DFT results

K3O2S (P3) was studied in SevenNet-l3i5 (machine-learned potential) (remark: doubtful: the cell and its end members may not have kept one structure), where its excess enthalpy over a mechanical mixture of P-62m KS and P-62m KO equals -34.71 meV per atom.